Computed values

With DFT-PBEsol, we obtain for Al2GaN4Sc [Pmm2, No. 25] a mean electronic relative permittivity of 7.311.

Calculations on the (11-20) facet of ordered W0.5Mo0.5N [P3m1, No. 156] (4.4 Å film) with DFT-PBEsol yield a mean distance to the nearest neighbour of 1.955 Å, a distance between the film's outermost nuclei of 3.163 Å and a shortest distance between two atoms of 1.916 Å.

Calculations on AlGa4InSb6 [R3, No. 146] with DFT-PBEsol yield a lattice constant a of 7.551 Å and a lattice constant c of 21.56 Å.

Calculations on a nanosheet of InSbTe3 [R3m, No. 160] (1 layer) with PBE+D3(BJ) yield a formation energy of -0.10 eV per atom.